adsorbed Pt monomer on clean ZrO₂(-111) (monoclinic phase) by r2SCAN+rVV10 (remark: the adatom is metastable, as it's lower once it enters or rearranges the surface) -> d_min(adatom–O) at the lowest-energy adsorption site 2.03 Å, height h at the preferred adsorption site, above the top atom of the clean surface 0.12 Å, net Bader charge at the lowest-energy adsorption site -0.03 e, absolute Hirshfeld spin moment of the adatom at its most stable site 0.00 μ_B
Aurivillius-phase SrBi2Ta2O9 in Cmc21, Mn on Bi's site by r2SCAN -> no. of unpaired electrons for defect charge +4 0.0, no. of unpaired electrons for defect charge +3 1, no. of unpaired electrons for defect charge +1 3, no. of unpaired electrons for defect charge 0 4, no. of unpaired electrons for defect charge -1 5, on-site magnetic moment of Mn in the +3 charge state, integrated over the PAW sphere 0.97 μ_B
HF-induced splitting of Zr(OH)₂F-OZr(OH)₃ (ZrO₂ model cluster) at its Zr–O bond under aqueous conditions, 3 further explicit waters, etchant at 1 mol/L, a path on which the metal first binds the new group by ωB97M-V/SMD//B3LYP-D4 (remark: this method missed its lab check; includes the metal's uptake of water; the metal may hold too few waters; forms with a further bridge, which can be much lower, were left out) -> TS1 electronic energy relative to the free reactants (Zr-F bond forms) -131.0 kJ mol⁻¹, electronic energy of the first intermediate (bond intact, new non-water ligand on the metal) relative to the separated reactants -202.2 kJ mol⁻¹, ΔE_elec of transition state TS2 (2-fold H transfer) vs. separated reactants -134.7 kJ mol⁻¹, IM2 electronic energy vs. isolated reactants (non-water ligand added to metal, target bond unbroken) -199.7 kJ mol⁻¹, electronic energy of TS3 (Zr-O bond cleavage) relative to the separated reactants -147.4 kJ mol⁻¹
reaction MoCl5(g) + 13/6 SiH3CH3(g) → MoSi2(s) + 1/6 SiCl3CH3(g) + 2 CH4(g) + 9/2 HCl(g) by optB88-vdW//rev-vdW-DF2 (remark: this method missed its lab check, putting depositions too far uphill) -> reaction energy from total electronic energies -1.29 eV, ΔrG at 200 °C, pi = 1 bar for every gas -3.06 eV, ΔrG at 300 °C, pi = 1 bar for every gas -3.43 eV, ΔrG at 400 °C, pi = 1 bar for every gas -3.80 eV
amorphous In-Ga oxide (In:Ga = 2:1), O atom (bonded to 2 In and 1 Ga; 2.53 Å from the defect) at an O vacancy (charge 0; the missing O was bonded to 4 In; nearest metals In at 1.8 Å, In at 1.9 Å, In at 2.4 Å, In at 2.5 Å and Ga at 3.5 Å) by r2SCAN (remark: not checked against measurements; a learned potential made the glass; with the core hole its sign may differ) -> initial-state contribution to the O 1s binding energy shift from the average over O atoms in the defect-free film 0.00 eV, initial-state ΔBE(O 1s) vs. the same atom without the defect 0.16 eV
amorphous InGaZnO_x (In/Ga/Zn molar ratio 1/4/1), In atom (bonded to 5 O; 3.34 Å from the defect) at an O vacancy holding one H (charge -1; as H on metal; the missing O was bonded to 3 Ga; nearest metals Ga at 1.6 Å, Ga at 1.7 Å, Ga at 2.1 Å, Ga at 3.4 Å and Ga at 3.5 Å) by r2SCAN (remark: not checked against measurements; a learned potential made the glass; metals trap two of the electrons, and in HSE06 such forms are almost never as stable as charge +1; without the cell's charged background, about 0.2 eV higher per unit of positive charge; with the core hole its sign may differ) -> initial-state contribution to the In 1s binding energy shift from the average over In atoms in the defect-free film -0.12 eV, initial-state ΔBE(In 1s) vs. the same atom without the defect 0.03 eV
AlN(10-10), with one NH2 on each top Al and one H on each top N, reaction N-AlEt2* + NH2 → N-AlEt(CH2CH2)* + NH3 (hydrogen abstraction by a radical; following N-H* + AlEt3 → N-AlEt2* + C2H6; the grafted Al is bonded to one N and one NH2 of the surface), 0.93 nm² cell by HSE06-D3(BJ)//r2SCAN+rVV10 (remark: not checked against measurements; no other adsorption site was searched) -> reactant adsorption energy (negative if bound) -0.36 eV
amorphous InGaZnO_x (In/Ga/Zn molar ratio 1/3/6), Zn atom (with a share of the trapped electrons; neighbours O at 1.90, 1.99 and 2.07 Å; nearest metal Ga at 2.38 Å; 4.61 Å from the defect) at an O vacancy holding one H (charge -1; as H on metal; the missing O was bonded to 2 Ga and 1 Zn; nearest metals Ga at 1.7 Å, Zn at 1.9 Å, Ga at 2.5 Å, Zn at 3.2 Å and Ga at 3.3 Å) by r2SCAN (remark: a learned potential made the glass; it may ionize in a larger cell; metals trap two of the electrons, and in HSE06 such forms are almost never as stable as charge +1) -> gain ΔNs in sphere-integrated s-state occupation, referenced to the same atom in the defect-free system 0.09